{"formula": "ZnS", "sg": "P6₃mc, #186", "case": "at 2.5 GPa", "xc": "HSE06 hybrid DFT", "calculated band gap [eV]": 3.55, "experimental value": "ZnS (phase not stated) at ambient pressure: band gap = 3.54 eV (298 K)"}